First-principles data

Crystal & Space group & System & Theory & Remark & Result & experimental value \\
\hline
rhombohedral ZnSnBi2 & R3m, No. 160 & - & HISS+SOC & - & average DOS within approximately ±0.2 eV of the Fermi level 0.120 states/eV per atom & - \\
SrCa2P2 & P-3m1 & - & r²SCAN & - & E_form -1.3 eV/atom & - \\
tetragonal LaLuS2 & P4/mmm, No. 123 & - & HSE06 & - & volume 23 A^3/atom & - \\
tetragonal TiIrAl5 & P4/mmm, No. 123 & - & WC & - & average DOS within approximately ±0.2 eV of the Fermi level 0.444 states/eV per atom & - \\
tetragonal CsHgF & P4/nmm, No. 129 & - & PBEsol+D3 & - & bulk modulus 37 GPa & - \\
tetragonal AgAlSiTe4 & I-4, No. 82 & - & r2SCAN+D4 & - & volume 31 A^3/atom & - \\
CsKPb2O3 & C2 & - & GGA-PBEsol & - & average high-frequency dielectric constant 4.902; n∞ (orientational average) 2.214 & - \\
orthorhombic SnO & Pmn21, No. 31 & +2.25% shear strain between [100] and [010] & LDA & - & calculated Eg (direct) 1.880 eV & unstrained SnO (P4/nmm): smallest direct gap 2.5 eV \\
monoclinic AlGaPBi & Cc, No. 9 & - & HSE06 & - & volume 25 A^3/atom & - \\
tetragonal Ti3C2N & I4/mmm, No. 139 & - & SCAN & - & average DOS within approximately ±0.2 eV of the Fermi level 0.247 states/eV per atom & - \\
cubic CoPtSi & F-43m, No. 216 & - & PBEsol+DMFT & - & maximum PM-phase persistent d-shell moment 0.166 μB; highest instantaneous on-site magnetic moment of the d electrons 1.380 μB; mass enhancement factor 1.364 & - \\
tetragonal Mg3PtCu2 & P4/mmm, No. 123 & - & r²SCAN & - & E_form -0.3 eV/atom & - \\
Ba2NF & R-3m & +1.6% biaxial strain in the (0001) plane & HSE06 & - & calculated Eg (direct) 1.838 eV & - \\
WPd2 & Immm & - & AM05 & - & volume 14 A^3/atom & - \\
ZrWO4 & Pc & - & LDA & - & average DOS within approximately ±0.4 eV of the Fermi level 0.372 states/eV per atom & - \\
hexagonal CoMoN2 & P63mc, No. 186 & - & GGA-PBEsol & - & lowest optical phonon frequency at Γ (imaginary shown as negative) 61.94 cm⁻¹ & - \\
TaMoRu3Pt3 & P-6m2 & - & BLYP & doubtful: it includes the strain energy of another functional's geometry & E_form -0.3 eV/atom & - \\
Ag2HgSiTe4 & I-42m & - & HSE12 & - & me* 0.10 m₀ & - \\
TaWN2 & Cmc21 & - & GGA-PBEsol & - & average DOS within approximately ±0.2 eV of the Fermi level 0.416 states/eV per atom & - \\
monoclinic RbTlPdF3Br & Pm, No. 6 & -1% biaxial strain in the (001) plane & PET-OMat-S (machine-learned potential) & - & volume 24 A^3/atom & - \\
Ag2HgSnS2Se2 & Fmm2 & -2.4% biaxial strain in the (001) plane & HSE06 & - & volume 26 A^3/atom & - \\
rhombohedral CsKS & R-3m, No. 166 & - & r²SCAN & - & me* 0.37 m₀ & - \\
orthorhombic GeAsSe & Pnna, No. 52 & +0.75% uniaxial strain along [010] & r2SCAN+D3(BJ) & without LO-TO splitting & highest phonon wavenumber at q = 0 (without LO–TO splitting) 323 cm⁻¹ & - \\
tetragonal TiGeO4 & I-4m2, No. 119 & - & r²SCAN & - & volume 11 A^3/atom & - \\
cubic perovskite SrFeO3 & Pm-3m & - & r2SCAN+rVV10 & - & volume 11 A^3/atom & - \\
rhombohedral Li2CdSnBr6 & R3, No. 146 & - & r²SCAN & - & volume 28 A^3/atom & - \\
W2O2I7Br & P1 & - & LDA & doubtful: it includes the strain energy of another functional's geometry & E_form -1.1 eV/atom & - \\
orthorhombic Zr2TiVAs2 & Immm, No. 71 & - & HSE06 & - & calculated band gap Eg 0.0 eV & - \\
rhombohedral Rb2InBiCl6 & R3, No. 146 & - & SevenNet-l3i5 (machine-learned potential) & without LO-TO splitting & highest phonon wavenumber at q = 0 (without LO–TO splitting) 230 cm⁻¹ & - \\
Pt3TeS5 & Cm & -1.5% uniaxial strain along [010] & r2SCAN+D3(BJ) & - & lattice parameter a 12.36 Å; b-axis length 3.573 Å; unit-cell parameter c 8.223 Å; mass density 8.096 g/cm3; average nearest-neighbor distance 2.412 Å; distance from platinum to the closest atom in its first coordination shell 2.365 Å & - \\
NaIn2I3 & Immm & - & LDA & - & direction-averaged hole mass mh (harmonic mean) 0.378 m₀; modulus of rigidity (Hill average) 6.21 GPa; isotropic Young's modulus in the Voigt–Reuss–Hill (VRH) scheme 16.95 GPa; polycrystalline Poisson's ratio ν (Hill average) 0.366; longitudinal sound speed in the polycrystalline material 2.435 km/s & - \\
Cs2ZnSnTe4 & I-42m & - & HSE06 & - & lowest optical phonon frequency at Γ (imaginary shown as negative) 36.46 cm⁻¹ & - \\